Cs<sub>2</sub>PuBr<sub>4</sub>F<sub>2</sub> (C2/m)
functional: r2SCAN+rVV10
m<sub>e</sub>*: 27.00 mₑ

Tl<sub>9</sub>GdTe<sub>6</sub> (I4/m)
functional: r2SCAN+rVV10
m<sub>e</sub>*: 0.21 mₑ

C<sub>4</sub>H<sub>8</sub>Br<sub>2</sub>CdN<sub>8</sub> (P2<sub>1</sub>/c)
functional: r2SCAN+rVV10
m<sub>e</sub>*: 0.76 mₑ

Gd<sub>3</sub>AcV<sub>4</sub>O<sub>16</sub> (C222)
functional: DFT-r2SCAN
m<sub>e</sub>*: 1.30 mₑ

C<sub>12</sub>H<sub>30</sub>IKN<sub>6</sub>O<sub>6</sub> (R-3)
functional: r2SCAN+rVV10
m<sub>e</sub>*: 0.69 mₑ

AgHfGeO<sub>5</sub> (C2/c)
functional: DFT-r2SCAN
m<sub>e</sub>*: 13.00 mₑ

Ag<sub>2</sub>Pb<sub>2</sub>NpO<sub>6</sub> (C2/m)
functional: DFT-r2SCAN
m<sub>e</sub>*: 5.40 mₑ

AlOF (P21/c)
functional: DFT-r2SCAN
m<sub>e</sub>*: 0.47 mₑ